ensemble Monte Carlo (on r2SCAN's valleys corrected by HSE06) run on Al2BaTe4 in P4/nbm finished: relative decrease in electron velocity between the peak-velocity field and twice that field = 22 %, peak electron drift velocity = 0.94 10⁷ cm/s, field strength at which the electron drift velocity rises to 90% of its maximum = 51 kV/cm, μ_e along the field (Monte Carlo) = 200 cm² V⁻¹ s⁻¹, field E_p at the maximum of the electron velocity-field characteristic = 73 kV/cm, average electron energy at 100 kV/cm = 0.316 eV
r2SCAN meta-GGA run on Pb3CrO6 in Cmc21 finished: modulus of rigidity = 9 GPa, modulus of elasticity = 26 GPa
r2SCAN+U run on MoNpBa2O6 in I4/m finished: cell volume per atom = 15.2 A^3/atom
r2SCAN meta-GGA run on NbHf2Ge2 in P4/mbm finished: computed E_gap = 0.00 eV
HSEsol, of the electrons alone, at long wavelengths run on chalcopyrite AlAgSe2 in I-42d finished: n_max − n_min = 0.057, optical index n = 2.446 [observed: refractive index = 2.47 (chalcopyrite)]
r2SCAN meta-GGA run on V2RhS4 in C2/m finished: bulk modulus B = 95 GPa
HSE06 hybrid DFT run on NaAl5Ti2O12 in Pbam finished: magnetic moment per atom = 0.00 μB per atom
r2SCAN meta-GGA run on (111)-oriented Rh2Th5 surface in C2/c finished: electron work function = 2.91 eV
the Bethe-Salpeter equation (on r2SCAN's bands) run on Bi2Se3O10 in C2/c finished: lowest singlet exciton binding energy from the Bethe–Salpeter equation = 0.682 eV, ΔE_ST = 530.9 meV, polarization-maximized oscillator strength of the lowest bright excitonic transition = 1.6 per nm³, total oscillator strength per unit volume of the lowest-energy bright exciton = 0.54 per nm³, energy of the first non-dark singlet exciton relative to the lowest singlet = 0.000 meV, energy of the first bright exciton relative to the lowest singlet exciton = 30 meV
HSE06 with independent particles run on VSnO4 in Cmmm finished: Abbe number from the HSE06 band structure = 13.9, HSE06 high-frequency dielectric constant in the independent-particle approximation = 4.82, linear absorption coefficient at a wavelength of 193 nm from HSE06 hybrid-functional bands = 61.02 per μm
r2SCAN+rVV10 run on (1-10)-oriented HgC4F6 surface in P-1 finished: specific surface energy = 0.14 J m⁻²
HSE06, of the electrons alone, at long wavelengths run on Pt3MgO6 in Cmmm finished: n_max − n_min = 0.476, optical index n = 2.738